Computed values

Within DFT-LDA, GeSnS4 (I-4) (remark: doubtful: it relaxed to a cell whose proportions differ from the given one's by over 8%) is found to have a mean atomic volume of 23.6 Å³/atom.
Within DFT-LDA, YGa2AlN4 (P2/m) is found to have a Hill-averaged shear modulus GH of 110.0 GPa, an aggregate Young's modulus Y (VRH) of 277.2 GPa, a Hill-averaged Poisson ratio of 0.261, a polycrystalline longitudinal elastic wave velocity vl of 7.348 km/s and a speed of sound (shear waves, polycrystal) of 4.181 km/s.
HfZr3Se8 (P-3m1) (+0.8% biaxial strain in the (0001) plane) was studied in PBE+D3(BJ), where its lowest optical phonon frequency at Γ (imaginary shown as negative) equals 59.00 cm-1.
tetragonal SrSnO3 (I4/mcm, tetragonal) was studied in HSE06 hybrid DFT, where its calculated VBM–CBM gap equals 3.37 eV. Experiment gives SrSnO3 (perovskite, Pnma) an optical gap of 4.06 eV.
PrN (Fm-3m) (+0.5% biaxial strain in the (001) plane) was studied in DFT-LDA, where its electronic density of states near the Fermi level (within about 0.2 eV) equals 3.817 states/eV per atom, its mean carrier speed at the Fermi energy equals 0.626 10⁵ m/s, its degree of spin polarisation around EF equals 92.54 % and its max. atomic spin moment ms equals 1.679 Bohr magnetons.
ordered Sn0.5Ge0.5O2 (P2/c, monoclinic) ((100) biaxial strain, ε∥ = -3.6%, ε⊥ = 0) was studied in B3LYP, where its calculated min. direct gap equals 4.794 eV.
Within PET-OMAD-S (machine-learned potential), Pb4SSeTe2 (Pmm2, orthorhombic) (remark: without LO-TO splitting) is found to have a maximum zone-center phonon frequency (no LO-TO splitting) of 165 cm-1.
Within DFT (PBEsol), LaSbAl2O6 (R3, rhombohedral) is found to have an E_form of -2.82 eV atom⁻¹.
Ruddlesden-Popper Sr2SnO4 (I4/mmm, tetragonal) was studied in DFT (PBE), where its mean atomic volume equals 15.3 Å³/atom.
Within PET-OMAD-S (machine-learned potential), Ge3Hf3N8 (P-6) (remark: without LO-TO splitting) is found to have a maximum zone-center phonon frequency (no LO-TO splitting) of 863 cm-1.
YbIn2Sb2 (P-3m1, trigonal) was studied in DFT (PBEsol), where its D_calc equals 7.177 g/cm³, its average nearest-neighbor distance ⟨dNN⟩ equals 2.997 angstrom, its cell parameter a equals 4.497 angstrom, its c-axis lattice parameter equals 8.536 angstrom and its avg. NN distance at the In site (4 neighbors) equals 3.073 angstrom.
SbBP2 (P3m1, trigonal) (pressure: 3 GPa) was studied in rSCAN, where its electronic density of states near the Fermi level (within about 0.4 eV) equals 0.263 states/eV per atom.
MnPd2Cu (Fm-3m, cubic) was studied in MACE-MPA-0 (machine-learned potential), where its mean atomic volume equals 14.3 Å³/atom.
Within DFT (PBEsol), Ta2W3 (Fmmm, orthorhombic) (under biaxial strain of -1.2% in the (010) plane) is found to have a largest Ta–ligand distance in the first coordination shell of 2.792 angstrom and a relative change in the (010) interplanar spacing of 1.226 %.
W3MoO12 (P4) (-1% uniaxial strain along [001]) was studied in DFT (PBE) (remark: doubtful), where its directionally averaged hole effective mass (harmonic mean) equals 2.613 m_e.
Within revPBE, CdTiN2 (R-3m, rhombohedral) is found to have an electron band mass of 1.19 m_e.
InAlZnO4 (R3m, rhombohedral) (under biaxial strain of -1% in the (0001) plane) was studied in DFT (PBE), where its electron band mass equals 0.25 m_e.
In2SbCl (P-6m2, hexagonal) was studied in DFT-LDA, where its mean atomic volume equals 28.6 Å³/atom.
NbPtSe2Te2 (Pm) was studied in PBE+D3(BJ), where its mean atomic volume equals 22.7 Å³/atom.
Within DFT (PBEsol), a freestanding sheet of Sn3Ge5S4Se4 is found to have a calculated min. direct gap of 0.821 eV.
Within PW91, LuNbO4 (P-4m2, tetragonal) (pressure: 12 GPa) is found to have a directionally averaged hole effective mass (harmonic mean) of 1.365 m_e.
ScInGa2O6 (R3) (+2% uniaxial strain along [1-100]) was studied in SevenNet-0 (machine-learned potential), where its ΔE vs. the undeformed cell equals 2.551 meV per atom and its stress along the uniaxial loading direction (positive for tension) equals 3.595 GPa.
zincblende BP (F-43m, cubic) (under biaxial strain of +1.5% in the (001) plane) was studied in HSE06 hybrid DFT, where its calculated VBM–CBM gap equals 1.73 eV. Experimentally, unstrained BP (adamantine, F-43m) has a band gap of 2.0 eV (300 K).
Within r2SCAN meta-GGA, SbNbO4 (Cmmm, orthorhombic) (pressure: 4 GPa) is found to have a lowest optical phonon frequency at Γ (imaginary shown as negative) of -258.7 cm-1.
Within r2SCAN meta-GGA, ordered NiGe0.125Si0.875 (Pm, monoclinic) (under biaxial strain of +1.5% in the (100) plane) is found to have a largest Ni–ligand distance in the first coordination shell of 2.831 angstrom and a relative change in the (100) interplanar spacing of -1.553 %.
Li2MnSnS4 (I-42m, tetragonal) was studied in DFT (PBE) (remark: doubtful), where its directionally averaged hole effective mass (harmonic mean) equals 0.678 m_e.
Within PBE0, In7P4As2Sb (Cm, monoclinic) is found to have a calculated VBM–CBM gap of 1.28 eV.
Within DFT (PBEsol), Pb3S2Se (I4/mmm, tetragonal) (under biaxial strain of -0.5% in the (001) plane) is found to have a mean atomic volume of 26.4 Å³/atom.
Within PET-OMat-S (machine-learned potential), pyrite-type SnO2 is found to have a lowest optical phonon frequency at Γ (imaginary shown as negative) of 101.2 cm-1.
Within DFT (PBE), Pb3ZnS2Te2 (P4/mmm, tetragonal) is found to have an E_form of -0.29 eV atom⁻¹.
Ir2Pd (I4/mmm, tetragonal) ((001) biaxial strain, ε∥ = +1.6%, ε⊥ = 0) was studied in PET-OMat-S (machine-learned potential), where its lowest optical phonon frequency at Γ (imaginary shown as negative) equals 109.5 cm-1.
BaAlGeH (P3m1, trigonal) (ε = -2.25% along [0001], all other strain components zero) was studied in GW (G0W0 from PBE), where its calculated VBM–CBM gap equals 0.96 eV.